crystal, space group, system, theory, result
AuInSSe, R3m, -, GGA-PBEsol, density of states within about 0.2 eV of the Fermi level 0.497 states/eV per atom; mean Fermi velocity 5.368 10⁵ m/s
ordered Zn0.5Hg0.5I2, P-4m2, -0.8% [100] uniaxial strain, SevenNet-0+D3(BJ) (machine-learned potential), "energy relative to the unstrained cell 0.193 meV/atom; uniaxial stress, positive in tension -0.204 GPa"